Q: What does HSEsol give for Th2Se3S3 [Pm] (remark: doubtful: it includes the strain energy of another functional's geometry)?
A: The mixing enthalpy with respect to P21/m ThSe3 and P21/m ThS3 is 14.19 meV per atom.